r²SCAN predicts that GaHgIr2 (space group P42/mmc, #131) has an E_form of 0.13 eV atom⁻¹.
r²SCAN predicts that Sn5Se6 (space group C2/m) has an E_form of -0.40 eV atom⁻¹.
MACE-MPA-0 (machine-learned potential) gives Zr6MnNi (space group I4/mmm) an E_form of -0.11 eV atom⁻¹.
PBEsol gives PbMg2Cl6 (space group P-31m) an E_form of -1.66 eV atom⁻¹.